{"formula": "β-Si3N4(0001) with 6.0 NH2 and 6.0 NH per nm²", "case": "reaction N-H* + N-Ti(NMe2)3* → (N)2Ti(NMe2)2* + HNMe2 (later ligand exchange; following N-H* + Ti(NMe2)4 → N-Ti(NMe2)3* + HNMe2; the grafted Ti is bonded to one NH of the surface), 1.50 nm² cell", "xc": "r2SCAN+rVV10", "vacuum-referenced highest occupied level of the unreacted slab [eV]": -4.21, "energy of the slab's lowest unoccupied state relative to the vacuum level before reaction [eV]": -1.38, "change in the supercell dipole moment along the outward surface normal from the pre-reaction surface to the TS [e Å]": -0.25}
{"formula": "α-cristobalite SiO2(101) with a single-silanol surface concentration of 4.9 × 10¹⁴ cm⁻²", "case": "reaction O-H* + SiCl4 + MeNH2 → O-SiCl3* + MeNH2·HCl (first ligand exchange), slab area 1.63 nm² per cell", "xc": "r2SCAN+rVV10", "vacuum-referenced highest occupied level of the unreacted slab [eV]": -8.31, "energy of the slab's lowest unoccupied state relative to the vacuum level before reaction [eV]": -1.59, "slab HOMO energy vs. vacuum after reaction (any gas-phase product removed) [eV]": -8.06, "lowest unoccupied energy level of the product slab with respect to vacuum, without any gaseous by-product [eV]": -1.55}